OsBiSb [Pmn21] by DFT (PBEsol) -> Debye characteristic temperature from elastic data 292.4 K
AlBAs2 [#115] by PET-OMAD-S (machine-learned potential) -> mean κ_lat (T = 300 K) 38.79 W/m·K, basal-plane (⊥ c) lattice thermal conductivity at T = 300 K 48.39 W/m·K, κ_L along the c axis at 300 K 19.58 W/m·K, orientation-averaged phonon thermal conductivity at 300 K for isotopically pure material 39.59 W/m·K